amorphous In-Ga-Zn oxide (In:Ga:Zn = 5:1:6), O atom (bonded to 1 In, 1 Ga and 1 Zn; 3.25 Å from the defect) at an O vacancy holding two H (charge 0; as two H on metals; the missing O was bonded to 3 In; nearest metals In at 2.0 Å, In at 2.4 Å, In at 2.5 Å, In at 2.6 Å and In at 3.1 Å) by DFT (r2SCAN) (remark: not checked against measurements; a learned potential made the glass; includes a lasting rearrangement of the glass; with the core hole its sign may differ) -> initial-state O 1s binding-energy shift (relative to its element's mean in the defect-free film) -0.34 eV, initial-state O 1s binding-energy shift (relative to the same atom without the defect) -0.18 eV
MoCl₄ adsorbed on H-precovered Mo(110) with 10.7 H atoms per nm², 1.12 nm² of surface per periodic cell by optB88-vdW//rev-vdW-DF2 (remark: the same calculation in rev-vdW-DF2 missed its lab check on clean surfaces; it may split as it lands; an adsorbed state may be short-lived) -> change in adsorption energy from the clean surface (positive if weaker) 1.33 eV
amorphous In-Ga-Zn-O (In:Ga:Zn = 3:1:2), O atom (bonded to 1 In and 2 Ga; 3.15 Å from the defect) at an O vacancy (charge +2; the missing O was bonded to 2 In, 1 Ga and 1 Zn; nearest metals In at 2.1 Å, In at 2.3 Å, Ga at 2.4 Å, Zn at 2.9 Å and Ga at 3.3 Å) by LAK on r2SCAN geometries (remark: such values missed their lab check; a learned potential made the glass; includes a lasting rearrangement of the glass) -> quadrupole coupling C_Q of ¹⁷O 4.36 MHz
ZnInGaO₄ (indium gallium zinc oxide) [R3m], platinum dopant on a gallium site by r2SCAN with HSE06 band edges (remark: such peaks were too low in GaN) -> emission peak if radiative (electron capture at charge +1) 0.90 eV
tetragonal (P42/nmc) HfO₂:La with La at a cation-site fraction of 6.25% and compensating V_O at an O-site fraction of 1.56%, 0% biaxial strain relative to the polar phase's (111) plane, lowest-energy orientation for this phase, one Hf₃₀La₂O₆₃ SQS cell by DFT (r2SCAN) (remark: not checked against measurements; the tetragonal cell is distorted, and is tetragonal only on average) -> shortest edge of the pseudocubic cell 5.127 Å, middle edge of the pseudocubic cell 5.129 Å, longest edge of the pseudocubic cell 5.180 Å
β-Si₃N₄(0001) with F and NH coverages of 6.0 and 6.0 nm⁻², respectively, reaction Si* + F* + H2(g) → SiH* + HF(g) at a top Si atom (originally bonded to 3 N and 1 F), simulation cell with a 1.50 nm² cross-section parallel to the surface by rev-vdW-DF2//r2SCAN+rVV10 (remark: not checked against measurements) -> reaction energy of the ligand's uptake 1.44 eV
the second transition state in the aqueous cleavage of the Ge-Ge bond of GeH2(GeH3)-GeH3 (a cluster model of germanium) by water, 3 further explicit waters, in pure water, direct path with no adduct; at this point: H transfer by B3LYP-D4/C-PCM -> Ge-Ge distance (bond to the leaving group) 4.260 Å, magnitude of the imaginary frequency 651 cm-1
SiC [P63mc], slip by 1/3[2-1-10] on (0001), 4H polytype, in the shuffle set, under 3% compressive strain along the plane's normal, counting the work against that constant stress by LDA on r2SCAN geometries (remark: not checked against measurements) -> unstable stacking fault energy (also relaxed sideways) 3793 mJ/m²
polar o-phase (Pca21) HfO₂ (001) film with 6 layers of metal ions and vacuum on both sides, ε_biaxial = +1.5%, bare slab, polar axis ∥ [001], +/− faces defined by as-cut P by r2SCAN+rVV10 (remark: not checked against measurements; the film left that phase as it relaxed, and what it became depends on the search) -> mean bond length in cation layer 1 (counted from the polarization's positive face) 2.060 Å, mean bond length in cation layer 2 (counted from the polarization's positive face) 2.123 Å, mean bond length in cation layer 3 (counted from the polarization's positive face) 2.131 Å, mean bond length in cation layer 4 (counted from the polarization's positive face) 2.131 Å, mean bond length in cation layer 5 (counted from the polarization's positive face) 2.123 Å, mean bond length in cation layer 6 (counted from the polarization's positive face) 2.060 Å
antipolar Pbca-HfO₂ with 6.25% of the host cations replaced by lanthanum and 3.12% by tungsten, relaxed lattice parameters and positions (zero stress), one Hf₂₉La₂WO₆₄ SQS, no configurational averaging by DFT-LDA (remark: not checked against measurements) -> energy relative to the polar Pca21 phase -19.4 meV per formula unit
splitting of surface-bound TiBr into adsorbed titanium and bromine atoms on Al-terminated Al₃Ti(110) by harmonic transition-state theory on rev-vdW-DF2 (remark: this method missed its lab check on barriers; the saddle has no imaginary mode on a rigid slab; the program warned about an electronic state) -> log10 of the backward rate constant in s⁻¹ (300 °C, per site at unit coverages) 9.4
Si(100)-(2×1), with one Cl on each dimer atom, In atom (in C2H6In; bonded to 2 C, and to Cl of the surface) of reacted InMe3 (split into C2H6ClIn (with Cl from the slab, with no bond to the surface) and CH3 (on Si)), coverage 0.85 per nm² by r2SCAN on r2SCAN+rVV10 geometries (remark: other products may be lower) -> Bader charge of In (ground state) 1.28 e, Bader charge of In (with the core hole, counting its charge) 1.66 e, adsorbate's gain of Bader electrons with the core hole (which overstates the charge transfer) 0.27
gas-phase reaction GeCl3(NHiPr) → GeCl3 + NHiPr by CCSD(T)//PBE0-D3(BJ) (remark: not checked against measurements) -> bond dissociation enthalpy at 298 K 342.3 kJ/mol
reaction CoCp(CO)2(g) + 2 SiH3N(CH3)2(g) → CoSi2(s) + 2 CH3NCH2(g) + 5/2 C2H2(g) + 2 CO(g) + 4 H2(g) by optB88-vdW//rev-vdW-DF2 (remark: this method missed its lab check, putting depositions too far uphill) -> electronic reaction energy 8.25 eV, reaction free energy with each gas at 1 bar (200 °C) 2.56 eV, reaction free energy with each gas at 1 bar (300 °C) 1.54 eV, reaction free energy with each gas at 1 bar (400 °C) 0.52 eV
α-cristobalite SiO₂(101) terminated by 4.9 non-geminal single silanol groups per nm², reaction O-Mg(C5H5)* + H2O → O-Mg(OH)* + CpH (co-reactant's ligand exchange; following O-H* + MgCp2 → O-Mg(C5H5)* + CpH; the grafted Mg is bonded to one O and one OH of the surface), cell cross-section 1.63 nm² parallel to the surface by transition-state theory on r2SCAN+rVV10 (remark: this method missed its lab check on barriers; the products lie above the transition state) -> log10 of the rate constant of crossing the barrier in s⁻¹ (from the adsorbed state, 100 °C) 5.3, log10 of the rate constant of crossing the barrier in s⁻¹ (from the adsorbed state, 200 °C) 6.9, log10 of the rate constant of crossing the barrier in s⁻¹ (from the adsorbed state, 300 °C) 7.9, log10 of the rate constant of crossing the barrier in s⁻¹ (from the adsorbed state, 400 °C) 8.7
interstitial Y in a-SiN:H with 20 at.% H, ε_F = E_g/2, referenced to the VBM by PBEsol on r2SCAN geometries (remark: not checked against measurements; the glass is a bond-switching model) -> most stable charge state 1 e
Re (rhenium) [P6₃/mmc], vacancy-mediated titanium diffusion, substitutional on the Re site, paired with V_Re by DFT (r2SCAN) (remark: not checked against measurements) -> migration barrier (in all three dimensions) 1.63 eV, top of the highest hop in which the guest moves (above the lowest guest-vacancy pair) 0.25 eV, solute-vacancy binding energy (positive if they attract) 0.27 eV
HCl adsorbed on Si-terminated ZrSi2(021) (axes c < a < b) by r2SCAN+rVV10//rev-vdW-DF2 (remark: the same calculation in rev-vdW-DF2 missed its lab check on binding energies; some starts fell apart, so it may be short-lived) -> harmonic free energy of adsorption at 10 Pa (200 °C) 0.79 eV, harmonic free energy of adsorption at 10 Pa (300 °C) 1.00 eV, harmonic free energy of adsorption at 10 Pa (400 °C) 1.20 eV
Ge(100)-(2×1) with coadsorbed OH and H (one pair per dimer, all OH along one edge of the dimer row), band of the O-H stretch of OH bonded to Ge (4 modes per cell) at the reacting site before the step O-H* + HfCl4 → O-HfCl3* + HCl, cell covering 1.3 square nanometres by r2SCAN+rVV10 -> harmonic wavenumber of the band's lowest mode 3753 cm-1, harmonic wavenumber of the band's highest mode 3762 cm-1
amorphous-phase In₂O₃, O atom (bonded to 3 In; to 4 In without the defect; 3.44 Å from the defect) at an O vacancy holding one H (charge +1; as H on metal; the missing O was bonded to 4 In; nearest metals In at 1.8 Å, In at 2.6 Å, In at 2.6 Å, In at 3.6 Å and In at 3.6 Å) by DFT (r2SCAN) (remark: such values missed their lab check; a learned potential made the glass; includes a lasting rearrangement of the glass) -> quadrupole coupling C_Q of ¹⁷O 5.12 MHz, field-gradient asymmetry η 0.11
gas-phase reaction Zn(C2H5)Br → ZnHBr + C2H4 by PBE0-D3(BJ) (remark: the same calculation in ωB97M-V missed its lab check on main-group barriers) -> activation enthalpy at 298 K (one step) 210.8 kJ/mol, activation entropy at 298 K and 1 bar (one step) -9 J/(mol K)
decomposition of surface-bound RuH(PF₃)₄ to Ru(PF₃)₄* and H* on Ru/Si-terminated CsCl-type RuSi (110) by RPBE//rev-vdW-DF2 (remark: this method puts whole depositions too far uphill) -> reaction energy (each species adsorbed separately) -0.10 eV
splitting of cyclo[CH₂CH₂CH₂CH₂CH₂] into cyclo[CH₂CH₂CH₂CH₂CH] and atomic hydrogen on silicon-terminated tetragonal MoSi₂(112) (all species adsorbed) by r2SCAN+rVV10//rev-vdW-DF2 (remark: not checked against measurements) -> reaction energy (each species adsorbed separately) -0.96 eV
gas-phase dissociation Ir(hfac)(C2H4) → Ir(hfac) + C2H4, hfac: hexafluoroacetylacetonato by PBE0-D3(BJ)//ωB97X-D3(BJ) (remark: not checked against measurements) -> bond dissociation energy at 0 K 2.58 eV
dissociative electron capture by gaseous C₂H₅I to form atomic hydrogen and CH₂ICH₂⁻ (a loose cluster of fragments), parent molecule: iodoethane by B2GP-PLYP-D3(BJ)//ωB97X-D3(BJ) (remark: not checked against measurements) -> thermochemical threshold energy at 0 K 0.74 eV
reaction ZrHCl(g) + e⁻ → ZrCl⁺(g) + H(g) + 2e⁻ by ωB97M-V//ωB97X-D3(BJ) (remark: not checked against measurements) -> thermochemical threshold energy at 0 K 9.65 eV
SiH3CH2CHCH2 adsorbed on Co/Si-terminated CoSi(100) by rev-vdW-DF2 (remark: some starts fell apart, so it may be short-lived) -> shortest bond from adsorbate C to surface Co 2.06 Å, shortest bond from adsorbate Si to surface Co 2.35 Å, shortest bond from adsorbate Si to surface Si 2.79 Å, shortest bond from adsorbate H to surface Co 1.50 Å, longest C-C bond length within the adsorbate 1.51 Å, C-Si bond length within the adsorbate 1.94 Å
wurtzite AlN co-doped with Ca (4.17% of cation sites) and Zr (4.17% of cation sites), relaxed lattice parameters and positions (zero stress), one Al₄₄Ca₂Zr₂N₄₈ SQS, no configurational averaging by r2SCAN+rVV10 -> mean Born effective charge of N (perpendicular to c) -2.59 e, mean Born effective charge of N (along c) -2.75 e
gas-phase reaction HN(CH3)2 + SiH(OSiH3)3 → H2 + Si(OSiH3)3(N(CH3)2), second reactant: a molecular model of a hydride; surface modeled: silica by ωB97M-V//ωB97X-D3(BJ) (remark: not checked against measurements) -> activation enthalpy at 298 K (from separated reactants, singlet path) 101.1 kJ/mol
Ca₃Pb [Pm-3m] by DFT (r2SCAN) (remark: the lattice has imaginary phonons at 295 K in one or more functionals) -> lattice constant a 5.041 Å
single gas-phase pair of neutral Ir and Bi atoms, lowest-energy electronic solution found, head-on encounter, energy as E_CM by scalar-relativistic ωB97M-V (remark: not checked against measurements) -> distance of closest approach (at 300 eV) 1.057 Å, distance of closest approach (at 1000 eV) 0.802 Å, distance of closest approach (at 3000 eV) 0.602 Å
zinc-blende InP [F-43m], Cl on P's site, charge +2, no free-carrier scattering, 1e20 defects/cm³ by HSE06 (partly with r2SCAN force constants) + T-matrix and Boltzmann transport (remark: the same calculation in r2SCAN missed its lab check on dopants that give free carriers; the defect's scattering is probably a little low) -> mean phonon-defect scattering rate (0.5 THz) 0.11 ns⁻¹, mean phonon-defect scattering rate (1 THz) 3.4 ns⁻¹, mean phonon-defect scattering rate (1.5 THz) 77 ns⁻¹, mean phonon-defect scattering rate (2 THz) 49 ns⁻¹, mean phonon-defect scattering rate (3 THz) 55 ns⁻¹